Simulation summary

1. HfZrSiGeO8 [I-4m2]: DFT-PBEsol volume 11.3 Å³ per atom
2. rhombohedral WSSe [R3m, No. 160], 2D sheet, 4-layer: DFT (LDA) (remark: doubtful) electron affinity 5.80 eV
3. (001)-oriented monoclinic Al2Cu surface [P2/m, No. 10], film 19.6 angstroms in thickness: MACE-MPA-0 (machine-learned potential) surface energy 0.87 J/m²
4. rhombohedral LaI3 [R-3, No. 148], 2D sheet, 2-layer: r²SCAN+D3(BJ) electron affinity 3.58 eV
5. CuAu-ordered Ga2AsP [P-4m2, No. 115]: WC volume 21.8 Å³ per atom
6. (10-10)-oriented hexagonal FeGe surface [P6/mmm, No. 191], film 15.6 angstroms in thickness: DFT-PBEsol surface energy 1.67 J/m²
7. W2S3Te [Pmc21]: r²SCAN+D3(BJ) lattice constant a 3.257 Å, lattice constant b 5.605 Å, lattice constant c 13.12 Å, density 8.201 g/cm³, mean distance to the nearest neighbour 2.455 Å, mean spacing of the layers 6.561 Å
8. monoclinic Pt2NiPdSi4 [Pm, No. 6]: AM05 (remark: doubtful: it includes the strain energy of another functional's geometry) formation energy -0.68 eV per atom
9. rhombohedral Si5Ge3Sn2 [R3m, No. 160]: DFT-PBE bulk modulus 61 GPa
10. TiAl3-type TaGa3, Al_{Ga} (site 1 of 2), 1/27 substitution: PET-OMAD-S (machine-learned potential) substitution energy -0.02 eV
11. tetragonal Fe6Ga2C [P4/mmm, No. 123]: DFT-PBEsol lattice constant a 3.742 Å, lattice constant c 6.964 Å
12. tetragonal NiBNBi [P4/nmm, No. 129], 2D sheet, 1 monolayer: DFT (LDA) (remark: doubtful: the k-mesh, or the interpolation on it, may be too coarse) density of states within about 0.2 eV of the Fermi level 0.255 states/eV per atom